[optB88-vdW//rev-vdW-DF2] SiI* + H* → HI* + Si* on an Si-terminated NbSi2(10-12) slab (remark: not checked against measurements; a pose with a barely broken bond is lower): ΔE_rxn (species adsorbed separately) = 1.45 eV
[optB88-vdW//rev-vdW-DF2] elementary step BHN(CH3)2* + * → N(CH3)2* + BH* on Mo(111) (remark: not checked against measurements): ΔE_rxn (species adsorbed separately) = 0.06 eV
[RPBE//r2SCAN+rVV10] Cl-terminated Si0.5Ge0.5(100)-(2×1) with one Cl per dimer atom, etch step (*Ge)SiCl3 → *GeCl + SiCl2(g) (SiCl2 leaving; once the site has reacted with 2 HCl), Si–Cl = 2.03/2.03/2.04 Å and Si–Ge = 2.43 Å at the reacting Si before scission of its 2.03 and 2.43 Å bonds, 1.22 nm² supercell (remark: r2SCAN+rVV10 missed its lab check on desorption; includes the strain of a crowded layer; may include the relief of strain in an etched pit; one random arrangement of the alloy): energy of reaction to form the isolated products = 0.39 eV, energy required to desorb the volatile reaction product = -0.32 eV
[r2SCAN+rVV10] Si(100)-(2×1), with one H on each dimer atom, etch step (*Ge)2(*GeH)SiH + F2(g) → (*Ge)2SiHF + *GeHF (F2 breaking the Si-Ge dimer bond; Ge in place of three of the site's Si neighbours), 1.18 nm² cell (remark: not checked against measurements): ΔE from the separated reactants to the product = -7.06 eV, minimum ΔE_rxn over the sites sampled (separated reactants → product) = -7.20 eV
[optB88-vdW//r2SCAN+rVV10] amorphous Ta2O5 film surface with an areal OH density of 4.7/nm², reaction O-H* + MoO2Cl2 → O-MoOCl2(OH)* at a full inhibitor layer of acetic acid (bound by AcOH + OH* → C2H3O2* + H2O; 3.9 per nm²), less one molecule per cell,, slab cell with a surface area of 1.27 nm² (remark: not checked against measurements; one patch of a glass that a learned potential made; other bonds change too; the slab has a lower form): reaction energy before product desorption, relative to the separated reactants = -1.16 eV
[RPBE//rev-vdW-DF2] RuH(PF3)* → Ru(PF3)* + H* on Ru(0001) (remark: this method puts whole depositions too far uphill; a bond is so stretched that an adsorbate may be little more than its pieces; a ligand is bound by another atom than usual): ΔE_rxn (species adsorbed separately) = -0.15 eV
[r2SCAN+rVV10] glassy TiO2, reaction Ti-O + H2O → Ti-OH + H-O of one molecule with one Ti-O bond, 3 typical bonds, averaged (remark: this method missed its lab check on reaction energies; a learned potential made the glass; the search is unsure in glasses with a metal; at some sites the attacked bond doesn't fully break): energy of the product minus that of the free molecule plus the empty glass = 0.46 eV
[r2SCAN+rVV10//rev-vdW-DF2] elementary step COH* + * → CO* + H* on Al3Ta(110) with Al termination (remark: not checked against measurements): ΔE_rxn (species adsorbed separately) = -0.52 eV
[r2SCAN+rVV10] amorphous SiOCN with 11 at.% H (Si40O40N18C10H14 model), reaction Si-O + H2 → Si-H + H-O of one molecule with one Si-O bond, scission of a representative 1.62 Å bond, with 3 O and 1 N around the attacked silicon and 2 Si subtending 120° at the leaving oxygen (remark: this method missed its lab check on reaction energies; the glass is a bond-switching model; the attacked bond doesn't fully break): energy of the product minus that of the free molecule plus the empty glass = 1.68 eV
[RPBE//rev-vdW-DF2] reaction chain-C6* → 2 CCC* on Al/Rh-terminated RhAl(110), chain-C6: a chain of bare carbon atoms (remark: not checked against measurements): ΔE_rxn (species adsorbed separately) = 1.85 eV
[ωB97M-V//r2SCAN+rVV10] amorphous Si3N4 with 4.3 NH2 and 4.3 NH per nm², reaction [C4H8O]* + Mo(CO)6 → [C4H8O]Mo(CO)5* + CO at a full inhibitor layer of butanal (bound by butanal → C4H8O*; 0.9 per nm²), 1.16 nm² cell (remark: not checked against measurements; its edge-sharing tetrahedra may be unusually reactive; one patch of a glass that a learned potential made; the slab has a lower form): reaction energy before product desorption, relative to the separated reactants = 1.28 eV
[r2SCAN+rVV10//rev-vdW-DF2] reaction Al(C2H5)(Cp)* → Al(Cp)* + C2H5* on Al/Ni-terminated NiAl(110) (remark: this method puts whole depositions too far uphill): ΔE_rxn (species adsorbed separately) = -0.14 eV
[RPBE//rev-vdW-DF2] the reaction Ir(CH2CHCH)* → Ir* + CH2CHCH* on Ir(111) (remark: this method puts whole depositions too far uphill): ΔE_rxn (species adsorbed separately) = 0.46 eV
[RPBE//r2SCAN+rVV10] Pt(111) with a terrace O density of 0.9 per nm², etch step *PtO + *O → PtO2(g) (the Pt is an adatom, and takes O from the terrace), A = 1.07 nm² per surface cell (remark: not checked against measurements; its electronic state is in doubt): overall reaction energy to the desorbed products = 1.27 eV, ΔE_rxn before desorption of the products = 0.30 eV, desorption energy of the gaseous reaction product = 0.97 eV
[rev-vdW-DF2] *SiFI → *SiF + *I on t-WSi2(112) (tetragonal phase, Si-terminated) (remark: not checked against measurements; the surface itself rearranges): ΔE_rxn (species adsorbed separately) = -0.20 eV
[optB88-vdW//rev-vdW-DF2] elementary step c-(C(CH)CCCHCH)* → CHCCHCHCC* on the silicon-terminated PtSi(011) surface (cell with b < a < c) (remark: not checked against measurements): ΔE_rxn (species adsorbed separately) = 0.55 eV
[RPBE//rev-vdW-DF2] H loss from adsorbed C2H4 to give CH2CH* and H* on β-Mo2N(001) with Mo/N termination (remark: not checked against measurements): ΔE_rxn (species adsorbed separately) = 0.08 eV
[RPBE//r2SCAN+rVV10] otherwise H-covered 4H-SiC(000-1) with bilayer steps, reaction CH3* + H* → CH4(g) (recombinative desorption) at an atom of a step's edge and the lower terrace's nearest (Si-CH3 and C-H), 2.62 nm² cell (remark: not checked against measurements; a state with two lone dangling bonds may have a lower, spin-polarized form): reaction energy ΔE_r to the isolated products = 2.55 eV, energy of reaction to the adsorbed products (desorption not included) = 2.62 eV, energy cost of desorbing the gaseous product from the surface = -0.07 eV
[r2SCAN+rVV10//rev-vdW-DF2] the reaction Ta(CH3)3Cl2* + SiI3* → Ta(CH3)3Cl* + SiClI3* on Si-terminated TaSi2(10-12) (remark: this method puts whole depositions too far uphill): ΔE_rxn (species adsorbed separately) = 1.20 eV
[rev-vdW-DF2] CH2CH(a) → CH2(a) + CH(a) at the Al-terminated Al3Ti(110) surface (remark: not checked against measurements): ΔE_rxn (species adsorbed separately) = -0.12 eV
[rev-vdW-DF2] CH3CH2CH2* → CH3CHCH2* + H* on Rh(111) (remark: not checked against measurements): ΔE_rxn (species adsorbed separately) = -0.46 eV
[rev-vdW-DF2//r2SCAN+rVV10] a-WO3 with 4.1 OH/nm² (W native oxide model), reaction O-H* + MoCl5 → O-MoCl4* + HCl at a full inhibitor layer of bis(dimethylamino)dimethylsilane (bound by SiMe2(NMe2)2 + 2 H* → SiC4H13N* + C2H7N; 2.0 per nm²), less one molecule per cell,, slab cell with a surface area of 1.46 nm² (remark: not checked against measurements; a product has no bond to the surface, and might desorb; a surface atom is drawn up, over an unknown barrier; one patch of a glass that a learned potential made): reaction energy before product desorption, relative to the separated reactants = -1.44 eV, net reaction energy with reactants and products at infinite separation = -1.20 eV
[optB88-vdW//rev-vdW-DF2] dissociation step *COH → *OH + *C on the (110) facet of CoAl terminated by both Al and Co (remark: not checked against measurements): ΔE_rxn (species adsorbed separately) = -0.27 eV
[r2SCAN+rVV10] AlN(0001) slab in which three of every four top aluminum atoms carry NH2 and the fourth carries NH3, reaction N-H* + Ru(C6H6)(chd) → N-Ru(chd)(C6H6·H)* (Ru(C6H6)(chd) = (benzene)(1,3-cyclohexadiene)ruthenium), slab cell with a surface area of 1.00 nm² (remark: not checked against measurements; the polar slab has an unscreened field): reaction energy before product desorption, relative to the separated reactants = 1.97 eV
[r2SCAN+rVV10//rev-vdW-DF2] the reaction Si(CH3)(N(C(CH3)(NCH(CH3)2))(CH(CH3)2))* → iPr-amd* + SiCH3* on Cu(111), iPr-amd: N,N'-diisopropylacetamidinate (remark: not checked against measurements): ΔE_rxn (species adsorbed separately) = 0.10 eV
[r2SCAN+rVV10//rev-vdW-DF2] the reaction AlH(CH3)F* → Al(CH3)F* + H* on Al-terminated γ-TiAl(110) (remark: this method puts whole depositions too far uphill; the slab's lower magnetic state isn't used): ΔE_rxn (species adsorbed separately) = -0.52 eV
[HSE06-D3(BJ)//r2SCAN+rVV10] bare (100) facet of NiO, etch step *Ni + *OH + HCl(g) → *Ni-Cl + H2O(g) (HCl turning OH into H2O; once the site has reacted with 1 HCl), A = 1.38 nm² per surface cell (remark: not checked against measurements; no Hubbard U; other bonds change too): ΔE_rxn (separated reactants → separated products, most favourable site found) = -0.07 eV
[rev-vdW-DF2] splitting of chemisorbed CH2NH into adsorbed CH2N and a hydrogen adatom on Al-terminated θ-CuAl2(001) (remark: not checked against measurements): ΔE_rxn (species adsorbed separately) = 0.55 eV
[r2SCAN+rVV10] Ti(0001) with a terrace F density of 3.4 per nm², etch step *TiF2 + *F → TiF3(g) (the Ti is an adatom, and takes F from the terrace), A = 1.19 nm² per surface cell (remark: not checked against measurements; r2SCAN+rVV10's magnetism here may be an artefact; the open-shell product is less sure): overall reaction energy to the desorbed products = 4.21 eV, desorption energy of the gaseous reaction product = 3.63 eV, ΔE_des of the volatile product from its most stable adsorbed configuration located = 3.69 eV
[RPBE//rev-vdW-DF2] the reaction NH* → H* + N* on Hf/N-terminated HfN(100) (remark: not checked against measurements; the program warned about an electronic state): ΔE_rxn (species adsorbed separately) = 1.05 eV
[ωB97M-V//r2SCAN+rVV10] amorphous InGaZnO4 film surface with an areal OH density of 6.9/nm², reaction O-[C3H9Si]* + MoO2Cl2 → O-MoO2Cl* + [C3H9Si]Cl at a full inhibitor layer of (dimethylamino)trimethylsilane (bound by SiMe3(NMe2) + H* → SiC3H9* + C2H7N; 3.4 per nm²), less one molecule per cell,, slab cell with a surface area of 1.16 nm² (remark: not checked against measurements; one patch of a glass that a learned potential made; other bonds change too; the slab has a lower form): reaction energy before product desorption, relative to the separated reactants = -0.82 eV, net reaction energy with reactants and products at infinite separation = -0.33 eV
[RPBE//rev-vdW-DF2] Ti(CH3)2(ad) + H(ad) → Ti(CH3)(ad) + CH4(ad) on TiSi2(021) (C49 phase, Si termination, a < c < b) (remark: this method puts whole depositions too far uphill; a bond is so stretched that an adsorbate may be little more than its pieces): ΔE_rxn (species adsorbed separately) = -0.48 eV